DFT results

A surface O atom (bonded to 3 Hf, and to Hf of the adsorbate; 1.5 Å below the adsorbate-free surface's top heavy atom) beside the adsorbed product of the step O-H* + HfCl4 → O-HfCl3* + HCl on hydroxylated monoclinic HfO2(-111), with 2.3 terminal OH and 2.3 bridging OH per nm² (coverage 0.76 per nm²) was studied in r²SCAN+rVV10 (remark: the product may have lower forms), where its smallest bond length d(O–Hf) equals 2.14 Å, its O-Hf bond length (max) equals 2.25 Å and its O–Hf(ads) bond length equals 2.22 Å.